Computed values

InSrAs(001) surface (Pnma) by r2SCAN meta-GGA -> adsorption energy of intact N$_2$ (r²SCAN) -0.23 eV